{"compound": "PbSnI4", "space_group": "Pmm2", "method": "r2SCAN+rVV10", "calculated band gap [eV]": 1.51}